DFT results

When monoclinic Cr₃Mn₃P₂ (space group C2, No. 5) is calculated with r²SCAN, the Cr 3d orbital occupancy per atom is 5.1, the band center ε_3d − E_F of occupied Cr states is -2.25 eV, the Mn 3d orbital occupancy per atom is 5.7, the band center ε_3d − E_F of occupied Mn states is -2.79 eV, the P 3p orbital occupancy per atom is 4.0 and the band center ε_3p − E_F of occupied P states is -5.11 eV.
We ran r2SCAN+U shifted to the HSE06 gap on monoclinic Li₃CrF₆ and found that its long-wavelength limit of the optical refractive index n_∞ is 1.46, its electronic part of the relative permittivity (ε_el) is 2.12, its refractive index at 589 nm is 1.46, its double refraction at long wavelengths is 0.014, its birefringence at 589 nm is 0.015 and its Abbe number is 78.
When hexagonal RbPuTe₂ (space group P6₃/mmc, No. 194) is calculated with r2SCAN+rVV10, the CBM effective mass is 9.80 mₑ.
When triclinic C₁₂H₄₄Cl₁₂In₂N₆O₄ (space group P-1, No. 2) is calculated with r2SCAN+rVV10, the Cl 3p orbital occupancy per atom is 5.6 and the centroid of the occupied Cl 3p PDOS (E_VBM = 0) is -0.80 eV.